With DFT-HSE06, we obtain for the (110) surface of Fe5Pt4Pd (space group P4/mmm) (7.6 Å film) a work function φ of 4.62 eV.